DFT results

rSCAN predicts that Pb2NbSnO6 (P4mm) has an electronic DOS in a window of about ±0.2 eV centered on the Fermi energy of 0.257 states/eV per atom.